YbLu3O4Cl4 in Pm, no. 6 / HSE06+D3(BJ) (remark: doubtful: it includes the strain energy of another functional's geometry) / mixing energy relative to YbOCl and LuOCl in the R-3m structure 0.026 meV per atom